Al5GaSe6, freestanding sheet | PBE+D3 (remark: doubtful: it includes the strain energy of another functional's geometry) | energy of mixing from GaSe and AlSe as such sheets -4.070 meV/atom
AlGaSe2, freestanding sheet | PBE+D3 (remark: doubtful: it includes the strain energy of another functional's geometry) | energy of mixing from GaSe and AlSe as such sheets -17.10 meV/atom
AlGa5Se6, freestanding sheet | LDA (remark: doubtful: it includes the strain energy of another functional's geometry) | energy of mixing from GaSe and AlSe as such sheets -3.867 meV/atom